First-principles data

Within r2SCAN, the (100) surface of Mg3Zn2 in Immm (6.6 Å film) is found to have an average distance from each atom to its closest neighbor of 2.693 Å, a vertical distance between the film's topmost and bottommost nuclei of 4.743 Å and a smallest interatomic separation of 2.500 Å. Within HSE06, the (010) facet of monoclinic Cu2 Hg1 S1 Se3 Si1 in Cm (t_film = 12.0 Å) is found to have an average distance from each atom to its closest neighbor of 2.288 Å, a vertical distance between the film's topmost and bottommost nuclei of 12.11 Å and a smallest interatomic separation of 2.150 Å.